First-principles data

| compound | symmetry | theory | remark | result |
|---|---|---|---|---|
| Ni3Sn4 | C2/m | r2SCAN meta-GGA | not checked against measurements | λep 0.265; transport electron–phonon coupling strength λtr^xx, x along a 0.274; λtr,yy (along b) 0.273; λtr (zz) 0.278; ωln (log-averaged phonon frequency) 14.2 meV |
| Ta3B4 | Immm | DFT (PBEsol) | not checked against measurements | λep 0.340; electron–phonon transport coupling parameter λtr for current along a 0.333; transport electron-phonon coupling constant λtr along b 0.353; λtr along the c axis 0.352; ωln (log-averaged phonon frequency) 30.1 meV |